Calculated properties

formula  theory  remark  average bond length d_avg [Å]  formation energy relative to the pure elements [eV per atom]
amorphous Si60B20Ca20 oxide  r2SCAN+rVV10  a learned potential made the glass  1.799  -2.960
amorphous Si54Mg29Sr12B5 oxynitride with 25% N  r2SCAN+rVV10  a learned potential made the glass  1.968  -2.529
amorphous Si55B31Mg14 oxynitride with 6% N  r2SCAN+rVV10  a learned potential made the glass  1.634  -2.697